Computed values

When an adatom of Hf on free-standing monolayer 2H-WSe2 is calculated with HSE06 (remark: the same atoms are lower as another defect; not checked against measurements), the ΔHf for q = 0 with hcp Hf as the reservoir is 4.96 eV.
We ran r²SCAN+rVV10 on substitutional defect Ti_Zr in an unsupported 1T-ZrSe2 sheet one monolayer thick (remark: not checked against measurements) and found that its formation energy when neutral (from hcp Ti and hcp Zr) is 0.99 eV.
We ran HSE06 on As_Se in free-standing monolayer 2H-MoSe2 (remark: a lower bound, as the guest's own compounds aren't counted; not checked against measurements) and found that its formation energy of the neutral defect (Mo-rich, As from solid As) is 0.66 eV and its formation energy of the neutral defect (Se-rich, As from solid As) is 1.81 eV.
When an adatom of Al on free-standing monolayer 1T-ZrS2 is calculated with r²SCAN+rVV10 (remark: depends on the cell's size; not checked against measurements), the neutral-state formation energy with face-centred cubic aluminum as the reference phase is 1.03 eV.
We ran r²SCAN+rVV10 on OH substituting for S in freestanding monolayer 2H-MoS2 (remark: a lower bound, as the guest's own compounds aren't counted; not checked against measurements) and found that its E_form (neutral), Mo-rich, O from O2(g) and H from H2(g) is -1.82 eV and its E_form (neutral), S-rich, O from O2(g) and H from H2(g) is -0.43 eV.
When substitutional defect Si_Sn in an unsupported 1T-SnS2 sheet one monolayer thick is calculated with HSE06 (remark: a lower bound, as the guest's own compounds aren't counted; not checked against measurements), the neutral defect formation energy (Sn-rich, Si from diamond-structure Si) is -0.08 eV and the neutral defect formation energy (S-rich, Si from diamond-structure Si) is -1.44 eV.
We ran HSE06 on H_Se in free-standing monolayer InSe (remark: a lower bound, as the guest's own compounds aren't counted; not checked against measurements) and found that its E^f(q = 0) at the In-rich limit, H chemical potential set by gaseous H2 is 1.74 eV and its E^f(q = 0) at the Se-rich limit, H chemical potential set by gaseous H2 is 3.03 eV.
When Cl on S's site in free-standing monolayer WS2 (2H) under 4% biaxial tension is calculated with HSE06 (remark: depends on the cell's size; a lower bound, as the guest's own compounds aren't counted; not checked against measurements), the E^f(q = 0) at the W-rich limit, Cl chemical potential set by gaseous Cl2 is 0.24 eV and the E^f(q = 0) at the S-rich limit, Cl chemical potential set by gaseous Cl2 is 1.53 eV.